Computed values

Ta2WSn in Ama2 / r2SCAN-L / ΔEf: 0.04 eV atom⁻¹